| Crystal | System | Theory | Remark | Transition level below conduction band (+1/0) [eV] | Transition level above valence band (+1/0) [eV] |
|---|---|---|---|---|---|
| self-trapped holes (a peroxide at charge +2) in amorphous In-Ga-Zn oxide (In:Ga:Zn = 2:3:1) | on atoms within a few Å of an O site at the top of the valence band, originally bonded to Ga at 1.86 Å, Zn at 1.88 Å, In at 2.06 Å | DFT (r2SCAN) | a learned potential made the glass; not checked against measurements, and a related check on crystals missed; a single hole may be bound too weakly; one site in one model; a lower form of another sort isn't counted; the holes would rather be in the valence band | 1.75 | -0.21 |